Computed values

When melt-quenched amorphous Hf0.53Pb0.19Ge0.17Zr0.11O1.81 is calculated with r2SCAN+rVV10 (remark: a learned potential made the glass), the mass density is 7.925 g cm⁻³, the Young's modulus (Y) is 101 GPa, the mean coordination of the cations is 5.96, the average bond length is 2.148 Å and the formation energy per atom (E_form) is -3.03 eV atom⁻¹.
When amorphous Si58Na30Ba12 oxide is calculated with r2SCAN+rVV10 (remark: a learned potential made the glass), the mass density is 2.893 g cm⁻³, the Young's modulus (Y) is 50.0 GPa, the mean coordination of the cations is 4.69, the average bond length is 2.087 Å and the formation energy per atom (E_form) is -2.87 eV atom⁻¹.
When melt-quenched amorphous Hf0.51Zr0.29Y0.12Ti0.08O1.94 is calculated with r2SCAN (remark: a learned potential made the glass), the low-frequency dielectric constant is 21.4.
We ran r2SCAN+rVV10 on melt-quenched amorphous Hf0.73Ti0.15Zr0.12Ox (remark: a learned potential made the glass) and found that its mass density is 8.260 g cm⁻³, its Young's modulus (Y) is 143 GPa, its mean coordination of the cations is 6.36, its average bond length is 2.090 Å and its formation energy per atom (E_form) is -3.66 eV atom⁻¹.
We ran r2SCAN+rVV10 on melt-quenched amorphous InZnSnOx (In:Zn:Sn = 67:28:5) (remark: a learned potential made the glass) and found that its mass density is 6.581 g cm⁻³, its Young's modulus (Y) is 102 GPa, its mean coordination of the cations is 5.22, its average bond length is 2.115 Å and its formation energy per atom (E_form) is -1.72 eV atom⁻¹.
When melt-quenched amorphous In0.5Zn0.35Al0.15O1.32 is calculated with r2SCAN (remark: a learned potential made the glass), the low-frequency dielectric constant is 14.9.
We ran r2SCAN with HSE06's shift on melt-quenched amorphous Ge0.49Se0.27Te0.18Sb0.06 (remark: a learned potential made the glass; this method failed a lab check: Tauc gap, between like materials) and found that its calculated optical band gap Eg from the Tauc plot is 0.508 eV.
We ran r2SCAN on amorphous Si78Al22 oxynitride with 51% N (remark: a learned potential made the glass) and found that its low-frequency dielectric constant is 7.53.
When melt-quenched amorphous Si0.77Ba0.23O1.77 is calculated with r2SCAN+rVV10 (remark: a learned potential made the glass), the mass density is 3.149 g cm⁻³, the Young's modulus (Y) is 54.6 GPa, the mean coordination of the cations is 4.70, the average bond length is 2.034 Å and the formation energy per atom (E_form) is -3.08 eV atom⁻¹.
When melt-quenched amorphous SnZnInOx (Sn:Zn:In = 44:29:27) is calculated with r2SCAN+rVV10 (remark: a learned potential made the glass), the mass density is 6.467 g cm⁻³, the Young's modulus (Y) is 115 GPa, the mean coordination of the cations is 5.34, the average bond length is 2.076 Å and the formation energy per atom (E_form) is -1.72 eV atom⁻¹.
We ran r2SCAN+rVV10 on melt-quenched amorphous Ge0.5S0.21Ag0.17Se0.12 (remark: a learned potential made the glass) and found that its mass density is 5.300 g cm⁻³, its Young's modulus (Y) is 48.3 GPa, its average coordination number is 4.15, its average bond length is 2.563 Å and its formation energy per atom (E_form) is -0.00583 eV atom⁻¹.
We ran r2SCAN on melt-quenched amorphous S0.69Ge0.31 (remark: a learned potential made the glass) and found that its low-frequency dielectric constant is 5.73.